| formula | space group | functional | density of states at the Fermi energy [per eV per atom] |
|---|---|---|---|
| Sr2InGeSe5 | Cmc21 | r2SCAN+rVV10 | 0.073 |
| Pd$_{5}$Ti$_{3}$ | P4/mmm, #123 | r²SCAN | 0.57 |